Hg3Al3S3IBr2 in P31m, trigonal by r2SCAN (remark: doubtful: the cell and its end members may not have kept one structure) => excess enthalpy over a mechanical mixture of P3m1 HgAlSBr and P3m1 HgAlSI -6.367 meV/atom
Hg3Al3S3I2Br in P31m, trigonal by HSE06 (remark: doubtful: it includes the strain energy of another functional's geometry) => excess enthalpy over a mechanical mixture of P3m1 HgAlSBr and P3m1 HgAlSI -2.211 meV/atom